Calculated properties

CoPt4Ni3 (space group I4/mmm, #139) | TASK | average DOS within approximately ±0.2 eV of the Fermi level 1.065 states/eV per atom | spin polarization near the Fermi level -70.59 % | maximum spin magnetic moment on a single atom 2.297 Bohr magnetons
C8H6S2 (space group P21/c, #14), +0.75% uniaxial strain along [001] | SCAN | hole conductivity effective mass (directional harmonic mean) 4.848 m_0